Simulation summary

When BiRuO$_3$ (space group R3m, rhombohedral) (on the lattice of BiAlO3) is calculated with DFT-PBE, the avg. NN distance r$_{NN}$ is 2.007 Å and the avg. NN distance at the Ru site (6 neighbors) is 1.946 Å.
When SnBiSbS$_4$ (space group R3m, rhombohedral) is calculated with DFT (LDA) (remark: doubtful: it relaxed to a cell whose proportions differ from the given one's by over 8%), the E$_f$ is -0.19 eV atom⁻¹.
We ran DFT-PBEsol on Cu4In3GaO8 (space group P2/m) (+2% uniaxial strain along [100]) and found that its mean atomic volume is 13.1 Å^3/atom.
When PbBiFeTiO$_6$ (space group Imm2, orthorhombic) (-1% biaxial strain in the (100) plane) is calculated with LAK, the net magnetic moment μ is 0.50 Bohr magnetons per atom.
When lithium hexafluoroarsenate (LiAsF$_6$) (space group R$\bar{3}$, rhombohedral) is calculated with GW (G₀W₀@PBE), the calculated band-gap energy is 10.66 eV.
When AgGa$_4$ (space group P$\bar{6}$m2, hexagonal) is calculated with DFT (LDA), the electronic DOS in a window of about ±0.2 eV centered on the Fermi energy is 0.322 states/eV per atom.
When MoSeTe (space group P21/m) (+1.6% biaxial strain in the (001) plane) is calculated with DFT (LDA), the electronic DOS in a window of about ±0.4 eV centered on the Fermi energy is 0.390 states/eV per atom.
When RuFeS$_4$ (space group P2/m, monoclinic) is calculated with MACE-MPA-0 (machine-learned potential), the mean atomic volume is 14.7 Å^3/atom.